* Ni3Sn4 [No. 12], Ni3Sn4-type structure, axes b < c < a, β = 105°, in shear on (001) along [010], other stresses relaxed: DFT-PBEsol (remark: the same calculation in r2SCAN missed its lab check) ideal shear strength (first maximum of the true stress) 9.39 GPa